Computed values

With r²SCAN, we obtain for Ba2Fe2O5 (P1) a B_0 of 91 GPa.
With r²SCAN, we obtain for V2Ta4Sr7O21 (R32, #155) a B_0 of 149 GPa.
Calculations on Al3Cu8Ti4Hf (Pm-3m, #221) with PBEsol yield a B_0 of 144 GPa.
With r²SCAN, we obtain for Nb3Zr6C2N7 (P-6m2, #187) a B_0 of 273 GPa.
With r²SCAN, we obtain for AlGaCo4U4 (P2/m, #10) a B_0 of 170 GPa.
With r2SCAN+U, we obtain for MoInO3 (R-3, #148) a B_0 of 189 GPa.
With r²SCAN, we obtain for ZnAl2S4 (R32) a B_0 of 32 GPa.
With r²SCAN, we obtain for Ca2Hf7O16 (R-3) a B_0 of 195 GPa.
With r²SCAN, we obtain for HfPbF8 (I-4m2, #119) a B_0 of 78 GPa.
With r2SCAN+U, we obtain for CrHoTeO6 (P-31c, #163) a B_0 of 168 GPa.
Calculations on Mn2ErSi2 (I4/mmm, #139) with r²SCAN yield a B_0 of 133 GPa.
With r²SCAN, we obtain for Ru2TiCrSrBa2KO12 (Cmme, #67) a B_0 of 174 GPa.
Calculations on In2GeSe (I-42d, #122) with r2SCAN+rVV10 yield a B_0 of 51 GPa.
Calculations on V2CoO5 (C2/c, #15) with r2SCAN+U yield a B_0 of 136 GPa.
With r²SCAN, we obtain for FeTi6C7 (R-3, #148) a B_0 of 258 GPa.
Calculations on BiPtSrCs3 (Pmn2_1, #31) with r2SCAN+rVV10 yield a B_0 of 18 GPa.